Calculated properties

At the rigid-ion Morse (force field) level, SiGeO4 (space group P1) shows an alloy formation enthalpy from the P1 parent compounds SiO$_{2}$ and GeO$_{2}$ of 5.619 meV atom⁻¹.